BaGa2HfO6 (P4/mmm) / r2SCAN0 / calculated Eg^dir 4.926 eV
Li2SiTe4Zn (P1) / HSE06 / calculated Eg^dir 1.472 eV